Calculated properties

## hexagonal BaCuAu [#187]
r2SCAN results
remark: metallic, and in good metals electrons carry most of the heat
electronic thermal conductivity LσT at 300 K (Wiedemann–Franz): 48 W m-1 K-1
Pugh's ratio B/G: 2.41
longitudinal wave velocity: 3.06 km s⁻¹
transverse elastic wave velocity v_t: 1.58 km s⁻¹
average sound velocity: 1.77 km s⁻¹
Debye temp.: 177 K
glass limit of κ_lat: 0.39 W m-1 K-1